{"formula": "gaseous CoCp(PF3)", "case": "name: (cyclopentadienyl)(trifluorophosphine)cobalt", "xc": "binary-encounter-Bethe (BEB) theory on Hartree-Fock orbitals with an ωB97M-V threshold", "remark": "not checked against measurements", "maximum total electron-impact ionization cross section [Å²]": 18.3, "electron ionization (EI) cross-section peak energy [eV]": 90}
{"formula": "IM2 in H₃PO₄-assisted H2O cleavage of the Si–Ge bond of the SiGe model cluster SiH(OH)₂–GeH₃ in water", "case": "3 further explicit waters, etchant at 1 mol/L, associative path; at this point: with the bond broken and a new group on the center", "xc": "ωB97M-V/SMD//B3LYP-D4", "IAO charge on the central Si atom [e]": 1.70, "IAO atomic charge on the departing Ge atom [e]": -0.33}
{"formula": "amorphous GaZnO_x (Ga/Zn = 1/5)", "case": "O atom (bonded to 1 Ga and 3 Zn; 2.86 Å from the defect) at interstitial H (charge -1; as H on metal; nearest metals Zn at 1.8 Å, Zn at 1.8 Å, Zn at 2.6 Å, Zn at 2.8 Å and Zn at 2.8 Å)", "xc": "r²SCAN", "remark": "such values missed their lab check; a learned potential made the glass; usually not the lowest form at this charge", "¹⁷O quadrupole coupling C_Q (eQV_zz/h) [MHz]": -2.41, "electric field gradient asymmetry parameter": 0.21}
{"formula": "underdense amorphous InGaZnO₄ of density 5.53 g/cm³", "case": "O atom (neighbours Ga at 1.82 Å (which has 4 O), Zn at 1.95 Å (4 O), Ga at 1.96 Å (3 O); 3.04 Å from the defect) at an O vacancy (charge 0; the missing O was bonded to 1 In and 2 Ga; nearest metals Ga at 1.5 Å, In at 1.7 Å, Ga at 2.5 Å, Zn at 3.3 Å and In at 3.4 Å), 1 eV broadening, energy scale calibrated to ZnO's measured peak", "xc": "r2SCAN with half a core hole", "remark": "such values missed their lab check; a learned potential made the glass", "leading-edge position of the O K-edge XAS at σ_abs = 0.25 Mb [eV]": 532.20, "O K-edge XAS centroid (528–548 eV) [eV]": 539.22, "X-ray absorption peak energy Ep (O K edge, 1st of 3 peaks) [eV]": 537.1, "E_peak (O K-edge XAS, 2nd of 3 peaks) [eV]": 540.8, "photon energy at the 3rd of 3 O K-edge absorption maxima [eV]": 545.3}
{"formula": "2×1-reconstructed Si(100) slab with both atoms of every dimer singly F-terminated", "case": "Si atom (in H2ISi; bonded to 2 H and I, and to F of the surface) of reacted SiH2I2 (split into FH2ISi (with F from the slab, with no bond to the surface) and I (on Si)), coverage 0.85 per nm²", "xc": "HSE06 ΔSCF on r2SCAN+rVV10 geometries", "remark": "its lab check passed, but had no case like this; other products may be lower", "Si 2p3/2 binding energy (referenced to the vacuum level of the adsorbate-free surface, calibrated to one measured line) [eV]": 108.01, "ΔBE(Si 2p3/2) vs. the substrate peak [eV]": 2.29}
{"formula": "monoclinic β-Ga₂O₃ (C2/m) with 1.67% of the Ga atoms replaced by As (6.3×10²⁰ cm⁻³)", "case": "periodic array of neutral dopants, site beside 6 O, at the undoped r2SCAN lattice, site symmetry m, no spin-orbit coupling", "xc": "r²SCAN", "remark": "not checked against measurements; another form is close in energy, and other methods may prefer it", "calculated ⟨E⟩ − Ev of the impurity band in the bandgap [eV]": 1.55, "calculated lower edge of the in-gap impurity band relative to the VBM [eV]": 1.49, "calculated E_top − E_VBM for the impurity band in the gap [eV]": 1.57, "in-gap impurity band (IB) occupancy [%]": 100, "As character of the in-gap impurity band [%]": 28, "degree of localisation of the in-gap impurity band on the atoms neighbouring As [%]": 57}
{"formula": "HfF₄(100) slab", "case": "ligand transfer F* + AlCl(CH3)2 → CH3* + AlFCl(CH3), which hands CH3 to a top Hf atom (originally bonded to 6 F; already with 2 CH3 in place of as many F), 1.52 nm² cell", "xc": "RPBE//r2SCAN+rVV10", "remark": "not checked against measurements", "binding energy of the reactant on the surface before reaction (negative if bound) [eV]": -0.15, "energy of reaction from isolated reactants to desorbed products, with the surface in its most stable structure found [eV]": 1.45}
{"formula": "Ir in place of one Ti atom 1.3 Å below the Al-terminated Al3Ti(110) surface", "xc": "rev-vdW-DF2", "Ir z-coordinate relative to the top atoms of the clean slab (positive towards vacuum) [Å]": -1.48, "off-center displacement of Ir [Å]": 0.23, "d_min(Ir–Al) [Å]": 2.52, "AIM atomic charge q_Ir [e]": -3.04, "largest atomic displacement in the host lattice [Å]": 0.08}